Computed values

hybrid DFT (HSE06) gives a single O vacancy near where Al2O3 meets the In-terminated (001) face of InP (1.1 Å into the amorphous Al2O3 from interface 1, the upper cation-terminated (001) face of InP against Al2O3, at a site bonded to 2 Al + 1 In) (remark: one site in one model; a lower structure may be missing; this method missed its lab check) a Hubbard U of the defect level, U_eff, with q = +1 as the middle charge state of 0.19 eV.

HSE06-D3(BJ)//r2SCAN+rVV10 with a ωB97M-V cluster correction gives the reaction Si2Cl6(g) + H* → SiCl3* + SiHCl3(g) (exchange with a surface group; the two bonds swap partners) at a surface Ge atom on Ge(110) surface with H termination (lateral cell area of 1.36 nm²) (remark: not checked against measurements) an activation energy with respect to the adsorbed reactant of 2.50 eV, a transition state energy with respect to the isolated reactants of 2.02 eV, an E_b,rev referenced to the adsorbed products of 3.02 eV and an E_a,overall incl. desorption (largest energy increase from any state to a later one) of 2.50 eV.

harmonic transition-state theory on r2SCAN+rVV10//rev-vdW-DF2 predicts that Si3H8* → SiH3SiH2* + SiH3* on silicon-terminated C54-TiSi2(111) with 4.4 preadsorbed CH3CH(CH3)O/nm² (lateral cell area: 1.36 nm²) (remark: the same calculation in rev-vdW-DF2 missed its lab check on clean surfaces' barriers; the surface itself rearranges; the layer rearranges into a lower form than its reference; an adsorbed state may be short-lived; it may split as it lands; the layer has a lower arrangement that the search missed; the saddle has no imaginary mode on a rigid slab; counts from the reactant's rearranged layer; the top may be too high, as its layer is in a higher form than the reactant's; the search may have missed a lower arrangement of the layer) has a log10 of the forward rate constant in s⁻¹ at 200 °C of -14.9, a log10 of the forward rate constant in s⁻¹ at 300 °C of -10.8 and a log10 of the forward rate constant in s⁻¹ at 400 °C of -8.0.

HISS gives Fe on the Ti site (Fe_Ti) in anatase titanium(IV) oxide (net spin moment: 4 μB for charge +2, 3 μB for charge +1) (remark: the same atoms are lower as another defect; the spin is unsure) a mass-weighted lattice relaxation ΔQ between the +2 and +1 charge states of 2.29 amu^½ Å and a max. atomic displacement, +2/+1 of 0.21 Å.

PBEsol on HSE06 geometries gives a defect pair of an O vacancy and a Si vacancy (V_O–V_Si) in zircon-type ZrSiO4 (charge -1, spin 1/2, about C1 symmetry, nucleus: O with 1 Si at 1.62 Å and 2 Zr at 2.27 to 2.28 Å, 2.23 Å from the atom with the most spin) (remark: this charge is never the stable one) an isotropic hyperfine parameter a for ¹⁷O of -67.1 MHz, an axial component of the ¹⁷O hyperfine tensor, (A∥ − A_iso)/2 of -17.2 MHz, a quadrupolar coupling constant χ of oxygen-17 of -4.04 MHz and an atomic spin population (Voronoi partitioning) of 0.109 electrons.

r2SCAN ΔSCF gives the nearest metal to an H on metal at interstitial H (charge -1) in amorphous indium gallium zinc oxide with an atomic ratio of In:Ga:Zn = 2:1:2 (remark: not checked against measurements; a learned potential made the glass; without the cell's charged background, about 0.2 eV higher per unit of positive charge; some sites include a lasting rearrangement of the glass; most sites probably have a lower form) a ΔE_B(Ga 2p) relative to the Ga average in the defect-free film (mean of 5 sites where the atom is Ga) of -0.08 eV, a ΔE_B(Ga 2p) relative to the Ga average in the defect-free film (minimum of 5 Ga sites) of -0.36 eV, a maximum ΔE_B(Ga 2p) over 5 Ga-occupied sites, referenced to the mean for Ga in the defect-free film of 0.10 eV, a ΔE_B(Zn 2p) relative to the Zn average in the defect-free film (mean of 16 sites where the atom is Zn) of -0.07 eV, a ΔE_B(Zn 2p) relative to the Zn average in the defect-free film (minimum of 16 Zn sites) of -0.72 eV and a maximum ΔE_B(Zn 2p) over 16 Zn-occupied sites, referenced to the mean for Zn in the defect-free film of 0.35 eV.

HSE06 on r2SCAN geometries gives an O atom (bonded to 1 In and 3 Zn; 3.37 Å from the defect) at an O vacancy (charge +2; the missing O was bonded to 1 In and 2 Zn; nearest metals Zn at 2.2 Å, In at 2.2 Å, Zn at 2.2 Å, Zn at 2.5 Å and Zn at 2.8 Å) in a-In-Zn-O (cation ratio In:Zn = 1:3) (remark: such values missed their lab check; a learned potential made the glass) a ¹⁷O quadrupolar coupling constant C_Q of -1.81 MHz.

r2SCAN with semicore states predicts that a Ga atom (bonded to 4 O at 1.77 to 1.91 Å) in a-Ga-Zn-O (cation ratio Ga:Zn = 1:1) (defect-free, melt-quenched sample 8) (remark: such values missed their lab check; a learned potential made the glass) has a C_Q(⁷¹Ga) of -19.2 MHz.